1. Hf2TiVO8 [Pmmm, no. 47]: HSE06 calculated gap between filled and empty levels 2.476 eV, largest spin moment on one atom 0.892 μB